With HSE06 on r2SCAN geometries, we obtain for an O atom (bonded to 2 In and 2 Zn; 3.59 Å from the defect) at an O vacancy (charge +2; the missing O was bonded to 1 In and 4 Zn; nearest metals Zn at 2.0 Å, Zn at 2.1 Å, Zn at 2.3 Å, In at 2.4 Å and Zn at 3.0 Å) in a-In-Zn-O (cation ratio In:Zn = 1:3) (remark: such values missed their lab check; a learned potential made the glass; includes a lasting rearrangement of the glass; the sign means little, as η is near 1) a ¹⁷O quadrupole coupling constant (C_Q) of 1.16 MHz. With PBE0-D3(BJ)/SMD//B3LYP-D4, we obtain for the aqueous cleavage of the Si-O bond of Si(OSiH3)F2-OSiH3 (a cluster model of SiO2) by water (6 further explicit waters, in pure water, associative path) (remark: this method missed its lab check) a free energy of the pre-reaction complex with respect to the isolated reactants at 25 °C of 29.6 kJ mol⁻¹, a Gibbs energy of activation Δ‡G for TS1 measured from the isolated reactants (formation of the Si-O bond, 25 °C) of 40.5 kJ mol⁻¹, a Gibbs energy change from the separated reactants to the first intermediate (adduct) at 25 °C of 22.9 kJ mol⁻¹, a Gibbs energy ΔG of the 2nd intermediate (addition complex) relative to the infinitely separated reactants at 25 °C of 21.1 kJ mol⁻¹, a ΔG‡ for Si-O cleavage with H transfer via TS3 measured from the separated reactants at 25 °C of 45.1 kJ mol⁻¹ and a free energy of the product complex with respect to the isolated reactants at 25 °C of 24.3 kJ mol⁻¹. Calculations on a loss peak (mostly the wag of CH2 bonded to C and Ir) in the infrared difference spectrum (after less before, reacting groups only, field normal to the surface, 20 cm-1 line width) of the step Et* + H* → C2H6 (earlier: C2H6 dissociates at a bond to H) on bare (111)-oriented Ir (cell area 1.0 nm²) with r2SCAN+rVV10 (remark: such values missed their lab check in r2SCAN+rVV10; the product may have lower forms) yield a harmonic wavenumber of 1160 cm-1. With HSE06 hybrid DFT, we obtain for a Ga vacancy near the interface between SiO<sub>2</sub> and GaN(1-100) (6.2 Å from interface 2 on the GaN side, site with 4 N neighbors) (remark: one site in one model; this method missed its lab check) an effective correlation energy U (negative for negative-U behavior), charge state -1 of 0.54 eV and an effective correlation energy U (negative for negative-U behavior), charge state -2 of 0.47 eV. Calculations on a Si dangling bond (backed by two Si and one Ge, a centre of the Pb family) near the interface of SiO<sub>2</sub> on Si<sub>0.75</sub>Ge<sub>0.25</sub>(001) strained to the silicon lattice (0.9 Å into the Si0.75Ge0.25 from interface 1, total charge 0, reaction: Si-H + NH3 → Si-NH2 + H2) with r2SCAN+rVV10 (remark: one path at one site in one model; not checked against measurements) yield an E<sub>a</sub> (forward) of 1.42 eV, an E<sub>a</sub>,rev of 1.27 eV and a reaction energy of 0.14 eV. With r2SCAN+rVV10, we obtain for the etch step CF3I(g) → CF2 (on 1 Al) + F (on 1 Al) + I (on 1 Al), where the CF2 is held only through its F, with no bond from its C to the surface (CF3I breaking its C-I bond) on bare AlN(10-10) (0.93 nm² cell) a scissile I–C bond length in the transition structure of 2.36 Å. Calculations on Mg on Zr's site in amorphous Cu50Zr50 (mean over sites) with RPBE on r2SCAN geometries (remark: not checked against measurements; a learned potential made the glass; only 1 site gave a value; sites were chosen for an easy hop of the host's atom) yield an E<sub>bind</sub> to an adjacent Zr vacancy (> 0 for attraction) of -0.01 eV and a migration barrier into a neighboring Zr vacancy of 0.35 eV. Calculations on molybdenum in an interstitial position in ordered Ga<sub>0.5</sub>Al<sub>0.5</sub>Sb in P-4m2, No. 115 (ordered phase of the alloy) with r2SCAN+rVV10 yield a Bader charge on Mo for defect charge state q = +2 of 0.33 e, a Bader charge on Mo for defect charge state q = +1 of 0.11 e and a Bader charge on Mo for defect charge state q = 0 of -0.04 e. Calculations on solute Os atoms in W<sub>2</sub>C (ditungsten carbide) in P-31m, No. 162 (chemical-potential range limited by precipitation of the pure elements or by vacancies forming spontaneously, without other compounds as competing phases) with PBEsol on r2SCAN geometries (remark: not checked against measurements) yield a W-rich equilibrium activation enthalpy of interstitial diffusion, with its most stable site as the zero of energy of 5.46 eV and a C-rich equilibrium activation enthalpy of interstitial diffusion, with its most stable site as the zero of energy of 5.56 eV. With HISS, we obtain for H interstitial near the Ge(001) interface with GeO<sub>2</sub> (distance to interface 1 = 0.3 Å, in a-GeO<sub>2</sub>, CN(O) = 1 at q = +1, CN(Ge) = 1 at q = -1) (remark: one site in one model; one charge is only metastable; includes a wider rearrangement of the stack; the H stays a proton, with its electrons on the stack's own atoms; not converged with the cell's size; the same calculation in HSE06 missed its lab check) a (+1/0) charge transition level above the Ge VBM of 1.89 eV and a (0/-1) charge transition level above the Ge VBM of -0.37 eV. With r2SCAN+rVV10, we obtain for a single Ag adatom at an A step (with a square microfacet) of Ru(0001) (remark: this method missed its lab check on barriers; the slab's magnetism may be an artefact) a terrace hopping barrier, upper terrace of 0.074 eV, an interlayer hopping barrier E<sub>a</sub>, upper step edge → lower terrace of 0.428 eV and a Schwoebel barrier for hopping over the step edge (descent saddle less terrace saddle) of 0.399 eV. Calculations on the silicon nitride wet-etch step in which H2O cleaves the Si-N bond of the model cluster Si(NH<sub>2</sub>)<sub>3</sub>-NH<sub>2</sub> in aqueous solution (extra explicit H2O: 4, medium: pure water, mechanism: associative) with ωB97M-V/C-PCM//B3LYP-D4 (remark: this method missed its lab check) yield a free energy of the pre-reaction complex with respect to the isolated reactants at 25 °C of 22.6 kJ mol⁻¹, a Gibbs energy of activation Δ‡G for TS1 measured from the isolated reactants (formation of the Si-O bond, 25 °C) of 84.7 kJ mol⁻¹, a Gibbs energy change from the separated reactants to the first intermediate (adduct) at 25 °C of 10.4 kJ mol⁻¹, a Gibbs energy ΔG of the 2nd intermediate (addition complex) relative to the infinitely separated reactants at 25 °C of 12.8 kJ mol⁻¹, a G<sub>rel</sub>(TS2) at 25 °C (Si–N bond rupture, isolated reactants = 0) of 7.4 kJ mol⁻¹ and a free energy of the product complex with respect to the isolated reactants at 25 °C of -53.1 kJ mol⁻¹.